Calculated properties

Formula	Space group	System	Method	Net spin moment of the cell [μB]	Largest spin moment on one atom [μB]
hexagonal Mo3VTe8	P-6m2, No. 187	Se(Te) (site 3 of 4), 1/24 substitution	r²SCAN+rVV10	3	1.226